Calculated properties

optPBE-vdW run on ZrTi2N3 in P-3m1 finished: density of states N(E) averaged over approximately E_F ± 0.4 eV = 0.398 states/eV per atom
MS1 run on KNi2Se2 in I4/mmm finished: density of states N(E) averaged over approximately E_F ± 0.4 eV = 1.041 states/eV per atom
AM05 run on ScCrO4 in Cmcm finished: density of states N(E) averaged over approximately E_F ± 0.4 eV = 0.403 states/eV per atom, spin polarisation of the electronic states near the Fermi level = 90.03 %, largest atomic spin magnetic moment = 0.826 μB
DFT (r2SCAN) run on HfCr2 in Fd-3m, neutral Va_Cr defect, 24-atom supercell finished: density of states N(E) averaged over approximately E_F ± 0.4 eV = 0.913 states/eV per atom